Task: estimate the MACE-MPA-0 (machine-learned potential) result for PdIn2 (Fddd).
Answer: frequency of the lowest Γ-point optical mode (negative values denote imaginary frequencies) 42.46 cm^-1

Task: estimate the r2SCAN result for a Nb(Mo) center in double perovskite Sr2FeMoO6 (I4/m) (1 of 4 replaced).
Answer: average DOS within approximately ±0.4 eV of the Fermi level 0.160 states/eV per atom, spin polarization P close to the Fermi level -99.07 %, total magnetization of the cell 17 μB and max. atomic spin moment ms 3.886 μB

Task: estimate the PBEsol result for RuRh3 (I4/mmm).
Answer: atomic volume 13 Å³/atom

Task: estimate the GW (G₀W₀@PBE) result for a neutral O vacancy (site 3 of 3) in B-Ta2O5 (C2/c) (28-atom cell).
Answer: theoretical largest energy gap near the Fermi level 2.046 eV and theoretical HOMO-LUMO gap 1.472 eV
Measurements on undoped Ta2O5 (phase not stated) find a band gap of 4.0 eV.

Task: estimate the PET-OMat-S+D3(BJ) (machine-learned potential) result for a Te(S) center in RbTlS (P3m1) (1 of 9 replaced).
Answer: ΔE_sub 0.4 eV

Q: What does r2SCAN give for Li substituting for Pt in A15 Mo3Pt (Pm-3n) (1 in 8)?
A: The average DOS within approximately ±0.4 eV of the Fermi level is 0.908 states/eV per atom.

Task: estimate the r2SCAN+rVV10 result for Zn substituting for Ga in Sc2GaAlN4 (Pm) (1 in 4).
Answer: total magnetization of the cell 1 μB and max. atomic spin moment ms 0.533 μB

Q: What does PBEsol give for V2Co2Au (P4/mbm)?
A: The frequency of the lowest Γ-point optical mode (negative values denote imaginary frequencies) is 68.73 cm^-1.

Q: What does HSE12 give for Zr5Ti4Ir4 (I4/m)?
A: The average DOS within approximately ±0.4 eV of the Fermi level is 0.511 states/eV per atom.

Q: What does r2SCAN give for a neutral C(S) center in Y4CNS2 (P-3m1) (vs. pure elements, 32 atoms/cell) (remark: doubtful)?
A: The formation energy E_f is 5.0 eV.

Q: What does HSE06 give for Ta3Nb4CN6 (P3m1)?
A: The bulk modulus is 351 GPa.

Q: What does r2SCAN+SOC give for a (010) slab of Pd4BiAs3 (Imm2) (d_slab = 12.0 Å) (remark: doubtful: it includes the strain energy of another functional's geometry)?
A: The surface formation energy is 1.1 J m-2.